Simulation summary

DFT (r2SCAN) predicts that Ti2IrPdCu2Al2 in P-4m2 has an interband imaginary permittivity ε″ at 3 eV of 12 and an interband imaginary permittivity ε″ at 5 eV of 13.
DFT (r2SCAN) gives tetragonal Ir3 Mg1 Mo2 in P4/mmm an interband imaginary permittivity ε″ at 0.5 eV of 37, an interband imaginary permittivity ε″ at 0.75 eV of 34, an interband imaginary permittivity ε″ at 1 eV of 40, an interband imaginary permittivity ε″ at 1.25 eV of 39, an interband imaginary permittivity ε″ at 1.5 eV of 37 and an interband imaginary permittivity ε″ at 2 eV of 35.
DFT (r2SCAN) gives hexagonal Cu2 Sn1 Y1 in P6_3/mmc an interband imaginary permittivity ε″ at 3 eV of 19 and an interband imaginary permittivity ε″ at 5 eV of 8.3.
DFT (r2SCAN) predicts that monoclinic Pd1 Sn1 Sr1 in P2_1/c has an interband imaginary permittivity ε″ at 0.5 eV of 22, an interband imaginary permittivity ε″ at 0.75 eV of 33, an interband imaginary permittivity ε″ at 1 eV of 37, an interband imaginary permittivity ε″ at 1.25 eV of 29, an interband imaginary permittivity ε″ at 1.5 eV of 22 and an interband imaginary permittivity ε″ at 2 eV of 16.